DFT results

According to TASK on r2SCAN+rVV10 geometries, the NbN/Al0.67Sc0.33N/NbN stack in short circuit ((0001)-oriented wurtzite film, Nb-terminated (111) electrodes) (8 cation planes thick, ordered alloy with zigzag chains of the rarer cation, rock-salt NbN strained to fit the film, abrupt single-domain model) (remark: not checked against measurements; the electrode is strained by up to 5.0%) has an internal electric field along the film normal (positive along the polarization) of -3.7 MV/cm.

According to DD-RSH-CAM, a silicon-on-tin substitution (SiSn) in rutile SnO2 (remark: the host's gap may be too wide) has a transition level ε(+1/0) measured from the VBM of 1.80 eV and a transition level ε(+1/0) measured down from the CBM of 2.34 eV.

According to harmonic transition-state theory on optB88-vdW//rev-vdW-DF2, the reaction H2* + F* → HF* + H* on Al/Rh-terminated RhAl(110) (remark: the same calculation in rev-vdW-DF2 missed its lab check on barriers) has a base-10 logarithm of the per-site forward rate constant in s⁻¹ at 200 °C and unit coverages of 4.7, a base-10 logarithm of the per-site forward rate constant in s⁻¹ at 300 °C and unit coverages of 6.1, a base-10 logarithm of the per-site forward rate constant in s⁻¹ at 400 °C and unit coverages of 7.1 and a log10 of the reverse rate coefficient in s⁻¹ per surface site at 300 °C, for unit coverages of the reacting species of 11.8.

At the scalar-relativistic r2SCAN level, the Na + Y system (two neutral atoms in free space) (lowest electronic state found, spin-unrestricted) (remark: spin-contaminated, so the true ground state's may differ) shows an excess of α over β electrons at an interatomic distance of 1 Å of 0.00, an excess of α over β electrons at an interatomic distance of 1.1 Å of 0.00, an excess of α over β electrons at an interatomic distance of 1.2 Å of 0.00, an excess of α over β electrons at an interatomic distance of 1.3 Å of 0.00 and an excess of α over β electrons at an interatomic distance of 3 Å of 0.00.

According to HSE06 on r2SCAN geometries, an O atom (neighbours Ga at 1.99 Å (which has 5 O), Ga at 2.15 Å (6 O), In at 2.22 Å (6 O), In at 2.28 Å (5 O); 2.72 Å from the defect) at an O vacancy (charge +1; the missing O was bonded to 3 In and 1 Zn; nearest metals In at 2.1 Å, Zn at 2.2 Å, In at 2.6 Å, In at 3.1 Å and In at 3.3 Å) in melt-quenched amorphous InGaZnO4 (quench rate 3 K/ps) (remark: a learned potential made the glass; it may ionize in a larger cell; this form is never the stable one in HSE06) has a N_s↑ − N_s↓ in the atom's PAW sphere of 0.007 electrons and a n_p↑ − n_p↓ within the atomic PAW sphere of 0.026 electrons.

At the HSE06 on r2SCAN geometries level, an O atom (bonded to 3 Ga; 2.73 Å from the defect) at an O vacancy holding one H (charge -1; as H on metal; the missing O was bonded to 1 In, 1 Ga and 1 Zn; nearest metals Zn at 1.8 Å, In at 2.3 Å, Ga at 2.8 Å, Zn at 3.2 Å and Ga at 3.5 Å) in amorphous indium gallium zinc oxide with an atomic ratio of In:Ga:Zn = 1:3:2 (remark: such values missed their lab check; a learned potential made the glass; metals trap two of the electrons, and in HSE06 such forms are almost never as stable as charge +1; includes a lasting rearrangement of the glass) shows a ¹⁷O quadrupole coupling constant (C_Q) of 6.05 MHz.

According to harmonic transition-state theory on RPBE//rev-vdW-DF2, the reaction Si2H6* → 2 SiH3* on Si-terminated hexagonal MoSi2(10-11) (remark: the saddle is mainly another motion than the bond's breaking; the reactant is unbound in this method, so this means little) has a log10 of the rate constant of the forward reaction in s⁻¹ at 200 °C of 0.3, a log10 of the rate constant of the forward reaction in s⁻¹ at 300 °C of 2.2 and a log10 of the rate constant of the forward reaction in s⁻¹ at 400 °C of 3.6.

At the PBEsol on r2SCAN+rVV10 geometries level, a (111) SrTiO3/CaTiO3 perovskite SL (3 and 1 cation planes in turn, stress-free, space group P1, pseudocubic axes a ≤ b ≤ c) (remark: not checked against measurements) shows a mean Born effective charge Z*_aa of Sr of 2.53 e, an average Born effective charge of Sr along the b axis of 2.53 e, an average c-axis Born charge of strontium of 2.53 e, a mean Born effective charge Z*_aa of Ca of 2.53 e, an average Born effective charge of Ca along the b axis of 2.53 e and an average c-axis Born charge of calcium of 2.53 e.

At the PBE0-D3(BJ)//ωB97X-D3(BJ) level, the gas-phase dissociative ionization e⁻ + MoO2Cl2(NMe3) → MoO2Cl2⁺ + NMe3 + 2 e⁻ (remark: not checked against measurements) shows a thermochemical threshold at 0 K of 12.33 eV.

According to DD-RSH-CAM, Pt on Mo's site in 2H-MoS2 (P63/mmc) (remark: spin-orbit coupling matters here, and is left out; less sure for a partly filled d or f shell; a charge may not be stable) has a transition level ε(+1/0) measured from the VBM of 0.04 eV, a transition level ε(+1/0) measured down from the CBM of 1.43 eV, a transition level ε(−1/−2) measured from the VBM of 1.37 eV and a transition level ε(−1/−2) measured down from the CBM of 0.10 eV.

According to ωB97X-D3(BJ), gaseous GaF3(C2H4)⁺ (doublet, in loosely held pieces, cation of: (ethylene)trifluorogallium) has a d_min(Ga–F) of 1.699 Å and a d_min(Ga–C) of 3.471 Å.

According to r2SCAN-D4//ωB97X-D3(BJ), the gas-phase ion-pair formation e⁻ + GeMe(NH2) → GeMe⁺ + NH2⁻ + e⁻ (remark: not checked against measurements) has a thermochemical threshold at 0 K of 10.24 eV.

According to RPBE//rev-vdW-DF2, CH3NC(CH3)NCH2 on the (0001) surface of ruthenium (remark: the same calculation in rev-vdW-DF2 missed its lab check) has an adsorption energy ΔE_ads (exothermic negative) of -1.74 eV and an energy of formation from CH4(g), NH3(g) and H2(g) of 5.04 eV.

According to harmonic transition-state theory on RPBE//rev-vdW-DF2, CHCHC(ads) → CHC(ads) + CH(ads) on Si-terminated t-WSi2(112) (remark: the surface itself rearranges; a much lower path may exist) has a log10 of the reverse rate coefficient in s⁻¹ per surface site at 300 °C, for unit coverages of the reacting species of -5.4.

At the HSE06-D3(BJ)//r2SCAN+rVV10 level, the reaction [C5H9O2]* + MoCl5 → Cl* + [C5H9O2]MoCl4 at a full inhibitor layer of pivalic acid (bound by tBuCOOH + NH2* → C5H9O2* + NH3; 3.4 per nm²) on a-Si3N4 with 4.3 NH2/nm² and 4.3 NH/nm² (1.16 nm² cell) (remark: not checked against measurements; from a constrained structure, not a true saddle; its edge-sharing tetrahedra may be unusually reactive; its electronic state is in doubt; one patch of a glass that a learned potential made; the slab has a lower form) shows an E_a from the adsorbed state of 5.57 eV.

At the r2SCAN+rVV10 level, scandium-doped wurtzite GaN (41.7% of cation sites) with dopants only in alternate basal planes (stress-free, Ga28Sc20N48 cell) (remark: this method missed its lab check) shows an ε_∞,⊥ of 5.99 and an ε_∞,∥ of 5.89.

At the RPBE ΔSCF on r2SCAN+rVV10 geometries level, a C atom (in C2H5Al; bonded to 2 H, C and Al) of reacted AlEt3 (split into C2H5Al (on W) and 2 × C2H5 (on W)) on pristine tungsten (110) substrate (coverage 0.88 per nm²) (remark: not checked against measurements; other products may be lower; a charge-transfer final state, so the main line may lie higher) shows a core-level C 1s binding-energy shift (relative to C bonded to 2 H, C and Al in gaseous AlEt3, after adding the adsorbate-free surface's work function) of -0.90 eV.

At the ωB97X-D3(BJ) level, the reactant complex of the gas-phase protolysis NbCl5 + H2O2 → Nb(OOH)Cl4 + HCl (singlet) shows a Nb–Cl distance (bond broken in the reaction) of 2.36 Å, a MBO(Nb–Cl) for the bond broken during the reaction of 1.01, a H–O distance (bond broken in the reaction) of 0.98 Å, a MBO(H–O) for the bond broken during the reaction of 0.93, a niobium–oxygen distance for the bond that the reaction forms of 2.36 Å and a Mayer bond order (MBO) of the Nb–O bond created during the reaction of 0.34.

According to PBEsol (partly with r2SCAN force constants) + T-matrix and Boltzmann transport, a germanium-on-magnesium substitution (GeMg) in MgO (charge +2, no free-carrier scattering, 1e20 defects/cm³) (remark: the same calculation in r2SCAN missed its lab check on dopants that give free carriers; the defect's scattering is probably a little low) has a mode-averaged phonon-defect scattering rate at 2 THz with only the interatomic force constants (IFCs) perturbed of 0.17 ns⁻¹, a mode-averaged phonon-defect scattering rate at 3 THz with only the interatomic force constants (IFCs) perturbed of 0.76 ns⁻¹, a mode-averaged phonon-defect scattering rate at 4 THz with only the interatomic force constants (IFCs) perturbed of 2.1 ns⁻¹, a mode-averaged phonon-defect scattering rate at 6 THz with only the interatomic force constants (IFCs) perturbed of 30 ns⁻¹, a mode-averaged phonon-defect scattering rate at 8 THz with only the interatomic force constants (IFCs) perturbed of 82 ns⁻¹ and a mode-averaged phonon-defect scattering rate at 12 THz with only the interatomic force constants (IFCs) perturbed of 150 ns⁻¹.

According to CCSD(T)//ωB97X-D3(BJ), the appearance of Cl⁺ from gaseous CoCl2(PH3) under electron impact (co-products: CoCl(PH3) + 2 e⁻) (remark: not checked against measurements) has a thermochemical threshold at 0 K of 16.34 eV.

At the LAK on r2SCAN geometries level, the metal with the most spin at an O vacancy holding one H (charge 0; with one electron trapped on metals) in amorphous indium gallium zinc oxide with an atomic ratio of In:Ga:Zn = 2:1:3 (remark: not checked against measurements; a learned potential made the glass; the isotropic part lacks core polarization; such forms are almost never the stable ones; most sites may ionize in a larger cell) shows an isotropic ¹¹⁵In hyperfine coupling (mean over 4 sites where that is In) of 3019 MHz, a ¹¹⁵In isotropic hyperfine constant A_iso (lowest of the 4 sites at which that atom is In) of 1651 MHz, an A_iso(¹¹⁵In) (max. of 4 sites where that metal is In) of 5365 MHz and a scatter (1σ) of the isotropic ¹¹⁵In hyperfine coupling (over 4 sites where that is In) of 1644 MHz.

According to HISS, a threefold-coordinated Si with two C and one N neighbours and an unpaired dangling bond, near the nitrided SiO₂/4H-SiC(112̄0) interface (0.6 Å into the 4H-SiC from interface 1, total charge 0, reaction: Si-H + H′2 → Si-H′ + HH′) (remark: one path at one site in one model; an end point may not be fully relaxed; the path dips below its start; the same calculation in HSE06 missed its lab check) has an IS energy vs. isolated neutral passivated site + H2(g) of 0.45 eV.

At the r2SCAN+rVV10//rev-vdW-DF2 level, Mo(cyclo[C(CHCH3)CHCHCHCH])(EtCp) adsorbed on Mo(110) (remark: the same calculation in rev-vdW-DF2 missed its lab check) shows a formation energy relative to Mo(s), CH4(g) and H2(g) of 11.75 eV.

According to ωB97M-V/SMD//B3LYP-D4, the intermediate in the aqueous cleavage of the Si-O bond of Si(OH)3-OAs(OH)2 (a cluster model of arsenic-doped oxide) by OH⁻ (3 further explicit waters, etchant at 1 mol/L, associative path; at this point: adduct) has a WBI(Si–O_leaving) of 0.53, a charge of the central Si in Knizia's intrinsic atomic orbital scheme of 1.84 e and an IAO atomic charge on the departing O atom of -0.97 e.